Simulation summary

Ba2CdSb2 in Cmc21 | r²SCAN | volume per atom: 38.5 A^3/atom
Sc2SnSe4 in C2/m | AM05 | volume per atom: 26.1 A^3/atom
Ga7As4Sb3 in R3m, at 4 GPa | GGA-PBEsol | volume per atom: 23.7 A^3/atom
CsAsS2 in R-3m | LDA | volume per atom: 24.3 A^3/atom